crystal	space group	method	result
TiCr	P63/mmc	r2SCAN meta-GGA	ħω_p (intraband, unscreened) 0.99 eV; first (lowest) plasmon energy 10.67 eV; solar-weighted absorptance of an optically thick sample 41 %; luminous transmittance T_lum for a 10 nm thin film 16 %; average imaginary part of the interband relative permittivity (800–2500 nm) 53
Cl4ISb	P1	r²SCAN+SOC	spin splitting of the valence band 67 meV; spin splitting ΔCB 95 meV; CB spin-splitting coefficient α 1.8 eV Å
Mg-Rh-Cu compound Mg2RhCu2	R-3m	r2SCAN meta-GGA	dNN(Cu–Cu) 2.55 Å; shortest Mg–Rh bond length 2.60 Å
LaAg3F12 (lanthanum silver fluoride)	R-3c	r2SCAN meta-GGA	average Bader volume per Ag atom 14.6 Å³; average Bader volume per La atom 17.5 Å³; average Bader volume per F atom 12.9 Å³
Mn2Hf3S8 (manganese hafnium sulfide)	C2/m	r2SCAN meta-GGA	volume per atom 21.4 Å³ per atom
Y-Ni-Sn compound Y4NiSn8	Pmm2	r2SCAN meta-GGA	imaginary dielectric function ε2 (interband only) at 3 eV 16; imaginary dielectric function ε2 (interband only) at 5 eV 8.3
Ta-Nb-In compound TaNb14In	P4/mmm	r2SCAN meta-GGA	In-site Vzz -0.50 ×10²¹ V/m²; (Vxx − Vyy)/Vzz at the In site 0.00; magnitude of the In quadrupole coupling constant 9.32 MHz; highest-frequency In NQR line 1.55 MHz
C10H12CoN2O8P2	P-1	r²SCAN+rVV10	volume per atom 10.0 Å³ per atom
NiCu3Al4	P4/mmm	r2SCAN meta-GGA	density of states at the Fermi level 0.21 per eV per atom
Sr-Pt-Au compound Sr5PtAu	P21/m	r2SCAN meta-GGA	resistivity × MFP, worst axis 50.3 ×10⁻¹⁶ Ω m²
B19 CdMg	-	r2SCAN meta-GGA	imaginary dielectric function ε2 (interband only) at 3 eV 5.7; imaginary dielectric function ε2 (interband only) at 5 eV 0.84
Na3Li3CoF8 (sodium lithium cobalt fluoride)	C2/m	HSE06 hybrid DFT	computed band gap 4.97 eV